Crystal; Functional; Breaking P-F bond distance at the TS [Å]; abs(ν_imag) at the TS, rigid slab [cm⁻¹]; Transition-state net Bader charge of the adsorbate [e]; ZPE correction to the forward barrier [eV]
PF3* dissociation to PF2* + F* at the (111) surface of iridium; rev-vdW-DF2; 1.95; 151; -0.28; -0.06